Simulation summary

When orthorhombic Mo3Mn3B8 (molybdenum manganese boride) [Pmm2, no. 25] is calculated with r²SCAN, the mean Bader basin volume V_Bader of Mo is 11.6 Å^3, the mean Bader basin volume V_Bader of Mn is 9.2 Å^3 and the mean Bader basin volume V_Bader of B is 7.7 Å^3.

We ran r²SCAN on orthorhombic Dy-Ni-Al compound DyNiAl4 [Cmcm, no. 63] and found that its mean Bader basin volume V_Bader of Dy is 17.0 Å^3, its mean Bader basin volume V_Bader of Ni is 27.6 Å^3 and its mean Bader basin volume V_Bader of Al is 14.3 Å^3.